[PBEsol] Zr2N [P42/mnm], O substituting for N, 1 in 8: density of states within about 0.4 eV of the Fermi level = 0.511 states/eV per atom
[PBEsol] TaNbN2 [P-6m2], neutral Nb-on-Ta antisite, 36-atom cell: density of states within about 0.4 eV of the Fermi level = 0.095 states/eV per atom
[r2SCAN] VNbCN [P3m1, trigonal], neutral H in an interstitial position, under -1.5% of biaxial strain in the (0001) plane, 36-atom cell: density of states within about 0.4 eV of the Fermi level = 0.431 states/eV per atom
[r2SCAN] TaWS4 [P-6m2]: density of states within about 0.4 eV of the Fermi level = 0.333 states/eV per atom